Computed values

Formula & Space group & Case & Functional & Remark & Result \\
\hline
near-interface O interstitial at Al$_2$O$_3$ on GaN(0001) & - & 0.0 Å into the GaN from interface 2, the N face, (000-1), of GaN against Al2O3, bonded to 3 Ga at charge +2, bonded to 3 Al at charge -2 & DFT-HSE06 & one site in one model; a metastable level; not converged with the cell's size; this method missed its lab check & 0/-1 CTL relative to the GaN VBM 2.42 eV; E$_c$ − E(0/-1), GaN 0.79 eV; trap energy E$_T$ − E$_V$ for the 0/-1 transition, with respect to the a-Al$_2$O$_3$ valence band 3.87 eV; energy from the 0/-1 transition level up to the amorphous Al$_2$O$_3$ CBM 1.57 eV \\
orthorhombic titanium monosilicide (TiSi) & No. 62 & ruthenium impurity atoms dissolved, rich limits from the elemental reference phases or the onset of spontaneous vacancy formation, neglecting secondary compound phases & RPBE on r2SCAN geometries & the same calculation in r2SCAN missed its lab check & activation energy for Ti-vacancy-mediated diffusion at equilibrium under Ti-rich conditions, referenced to the most stable site 7.16 eV; activation energy for Ti-vacancy-mediated diffusion at equilibrium under Si-rich conditions, referenced to the most stable site 4.23 eV \\
vapor-phase conversion of RuCl4 to Ru(N(CH3)2)Cl3 by protonolysis with HN(CH3)2 (byproduct HCl) & - & - & transition-state theory with Eckart tunneling on ωB97M-V//ωB97X-D3(BJ) & this method missed its lab check on rates; a ground state's spin is unsure & base-10 logarithm of the high-pressure-limit probability of reaction per collision at 100 °C -6.8; base-10 logarithm of the high-pressure-limit probability of reaction per collision at 200 °C -6.4; base-10 logarithm of the high-pressure-limit probability of reaction per collision at 300 °C -6.1; base-10 logarithm of the high-pressure-limit probability of reaction per collision at 400 °C -5.8 \\
gaseous PtH3F3 & - & - & ωB97M-V//ωB97X-D3(BJ) & a species has a lower, rearranged form & ground-state spin multiplicity 3 \\
bare non-crystalline Al$_2$O$_3$ & - & one impact of a neutral 15 eV Ar atom, normal incidence, aimed 0.1 Å from the highest atom (O), path passing 0.10 Å from O at the top and 1.49 Å from Al 0.5 Å below the top, slab at 0 K, at peak force on the projectile & HSE06 on r2SCAN geometries & not checked against measurements; one trajectory, not a mean; a learned potential made the glass & potential energy U, with U = 0 for the slab at rest and the projectile infinitely far away 5.45 eV \\
near-interface Si vacancy in SiO$_2$/Si(111) & - & depth 4.9 Å in Si (interface 1), site coordinated by 4 Si & HISS & one site in one model; a nearby site is lower; a lower state of another sort isn't counted; the same calculation in HSE06 missed its lab check & U_eff (q = +1) 0.41 eV; U_eff (q = 0) 0.71 eV \\
As in place of one Al atom 2.9 Å below the Al-terminated NiAl(100) surface & - & - & RPBE on rescaled rev-vdW-DF2 geometries & the same calculation in rev-vdW-DF2 missed its lab check on pure metals; the clean slab may be magnetic & formation energy of substitutional As at the Al site relative to AsH$_3$(g) − 3/2 H$_2$(g) and Al(s) 1.35 eV \\
H-terminated Si(111) (one H per surface Si) after addition of 2.6 HCl per nm² & - & recoil ejection of Cl from the surface, kick along the outward normal to the Cl atom, which has 1 Cl-Si bond to the surface and is outermost, 1.15 nm² cell at 0 K, one trajectory after a recoil of 3.997 eV, the departing fragment being the kicked atoms with any ligands that hung on them, less any that have broken away & r2SCAN molecular dynamics & - & Δz$_{frag}$ at t = 281.07 fs 3.52 Å \\
cubic AlMo$_3$ & No. 223 & W$_\text{Mo}$ & optB86b-vdW on r2SCAN geometries & not checked against measurements & defect formation energy of dissolved W, chemical potentials fixed by bulk W and bulk Mo 0.22 eV \\
ordered Hf$_{0.5}$Zr$_{0.5}$O$_2$ & No. 7 & (H$_\text{i}$ + Ta$_\text{Hf}$) complex, total magnetic moment 0 μB for q = -2 and 1 μB for q = -3 & DFT-HSE06 & - & mass-weighted structural difference ΔQ = (Σ m$_i$ ΔR_i²)^½ between charge states -2 and -3 2.14 amu^½ Å; largest single-atom relaxation between charge states -2 and -3 0.16 Å \\
monoclinic hafnium oxide & No. 14 & (Sn$_\text{Hf}$ + C$_\text{O}$) complex, O sublattice position coordinated by 4 Hf atoms, mean separation 2.20 Å, total spin magnetization 1 μB (charge state -1), 0 μB (charge state -2) & HISS & one charge is never the lowest (negative U); this method missed its lab check & E(2−/1−) - E$_{VBM}$ 3.71 eV; E$_{CBM}$ - E(2−/1−) 2.86 eV \\
cubic molybdenum (Mo) & No. 229 & Ti-S complex formed by replacing two Mo atoms with one Ti and one S, 108-site supercell, pair separation 2.75 Å, lattice-site separation 3.15 Å, 4 common host neighbors & DFT-r2SCAN & - & excess relaxation volume of the pair over the two separated defects combined 0.8 Å³; largest shift in position of any host atom 0.04 Å; Ti Bader charge 1.19 e; shortest titanium-molybdenum distance 2.74 Å; off-center displacement of Ti 0.00 Å; S Bader charge -1.07 e \\
monoclinic AlCu & No. 12 & N randomly substituted for Cu, Cu-site fraction 12%, overall site fraction 6.0/100 & DFT-PBEsol & the lattice partly rebuilt itself on relaxing & RMS atomic displacement from lattice sites 0.45 Å; greatest principal strain in any simulation cell with respect to the perfect crystal of equal volume, uncertain by ≤2 points 1.5 % \\
the reaction Rh(acac)(cod)* → Rh(cyclo[CCH2CH2CHCHCH2CH2CH])(acac)* + H* on Rh(211) precovered with 11.2 H per nm² & - & 1.78 nm² cell, acac: acetylacetonate, cod: 1,5-cyclooctadiene & rev-vdW-DF2 & this method missed its lab check on clean surfaces' barriers & reaction barrier measured from the adsorbed reactant 0.19 eV; transition-state energy referenced to the vapor-phase reactant -2.04 eV \\
amorphous Ga-Zn oxide (Ga:Zn = 1:5) & - & O atom (bonded to 4 Zn at 1.94 to 2.30 Å), defect-free, quenched sample 3 & HSE06 on r2SCAN geometries & such values missed their lab check; a learned potential made the glass & ¹⁷O quadrupolar coupling constant C_Q 2.04 MHz \\
AlN(0001) with 0.75 ML NH$_2$ and 0.25 ML NH$_3$ on the top-layer Al atoms & - & band of the wag of NH2 bonded to Al (mixed with the rock of NH2 bonded to Al; Al-N stretch of NH2 bonded to Al; the highest in wavenumber of 4 such; one mode per cell), computational cell 1.0 nm² in area & DFT-PBEsol & not checked against measurements; the slab has an unscreened polarization field & infrared intensity per cell for polarization perpendicular to the surface 9.7 km/mol \\